Computed values

compound & symmetry & case & functional & remark & substitution energy E_sub [eV] \\
\hline
thortveitite-type Ca2As2O7 & - & sulfur at the oxygen position (S_{O}) (site 1 of 3), 1 out of 21 & r²SCAN & doubtful: the cell's symmetry or starting geometry may have kept it from a lower structure & 3.41 \\
CaY3Pt8 & P3m1 & iridium at the platinum position (Ir_{Pt}) (site 2 of 4), 1 out of 24 & r²SCAN+rVV10 & - & 0.67 \\
ordered W0.25Mo0.75S0.5Te1.5 & Pm & bismuth at the molybdenum position (Bi_{Mo}) (site 3 of 3), 1 out of 6 & HSE06+D3(BJ) & - & 2.79 \\
CsK4CuO2Se & P4/mmm & nitrogen at the oxygen position (N_{O}), 1 out of 8 & LDA & doubtful: it includes the strain energy of another functional's geometry & 4.40 \\
MoP2 & Cmc21 & cadmium at the molybdenum position (Cd_{Mo}), 1 out of 12 & PET-OMat-S (machine-learned potential) & - & 3.77 \\
Sr9CaSi6 & C2/m & Sc substituting for Sr (4-fold site), 1 in 18 & HSE & - & -0.03 \\
Zr2Pd2InSb & I-42d & cobalt at the palladium position (Co_{Pd}), 1 out of 8 & BEEF-vdW & doubtful: it includes the strain energy of another functional's geometry & 0.71 \\
TiTa2W5 & I4/mmm & manganese at the titanium position (Mn_{Ti}), 1 out of 4 & HSE & - & 1.71 \\
Ca2Ga2O5 & Ima2 & S substituting for O (6-fold site), 1 in 20 & r²SCAN+D4 & - & 4.11 \\
chalcopyrite ZnSnP2 & I-42d & chromium at the tin position (Cr_{Sn}), 1 out of 8 & r²SCAN+rVV10 & - & 0.81 \\
Mo3RuCo2Si3 & P3m1 & nickel at the silicon position (Ni_{Si}) (next to 3 Co, 3 Mo, 1 Ru and 3 Si), 1 out of 12 & GGA-PBEsol & - & 1.99 \\
Co3Si & P63/mmc & tungsten at the cobalt position (W_{Co}), 1 out of 18 & r²SCAN+rVV10 & - & 0.49 \\
Zr2Si & I4/mcm & aluminum at the zirconium position (Al_{Zr}), 1 out of 16 & r²SCAN & - & 1.41 \\
Sr2Pt4AlGe3 & P-4m2 & In substituting for Ge (4-fold site), 1 in 12 & OFR2 & doubtful: it includes the strain energy of another functional's geometry & 0.23 \\
Be3ZnTe4 & P-43m & S substituting for Te, 1 in 32 & PET-OMAD-S (machine-learned potential) & - & -0.85 \\
HfIrCuAl & F-43m & zirconium at the hafnium position (Zr_{Hf}), 1 out of 8 & GGA-PBEsol & - & 0.06 \\